Calculated properties

MoO3 (P63/m), (21-30) surface; r2SCAN+U; surface energy: 0.35 J/m2
(11-1)-oriented Ni12Pt12Si22BAs surface (P1), non-spin-polarized; DFT (r2SCAN); surface energy: 1.49 J/m2
(110)-oriented ZnAl2GeAs4 surface (I-42m); DFT (r2SCAN); surface energy: 0.78 J/m2
V2Mo2C3 (C2/m), (31-1) surface; DFT (r2SCAN); surface energy: 1.77 J/m2
(11-2)-oriented MoZn4In8Sn3Sb15Te surface (Pm); r2SCAN+rVV10; surface energy: 0.58 J/m2
(111)-oriented Cu3Al2W2O12 surface (Pn-3); r2SCAN+U; surface energy: 1.58 J/m2
Ag3Zn4 (P63/m), (10-10) surface; DFT (r2SCAN); surface energy: 0.98 J/m2
Ni2Ga2Al (P-3m1), (11-20) surface, no spin; DFT (r2SCAN); surface energy: 1.59 J/m2
(211)-oriented RbLa2InO5 surface (Pnma); DFT (r2SCAN); surface energy: 0.88 J/m2
(011)-oriented LaCu2Al10 surface (Fmmm); DFT (r2SCAN); surface energy: 0.92 J/m2
(001)-oriented GeAs surface (C2/m); DFT (r2SCAN); surface energy: 0.03 J/m2
(21-30)-oriented Hf2W3Al surface (P63/mmc); DFT (r2SCAN); surface energy: 2.81 J/m2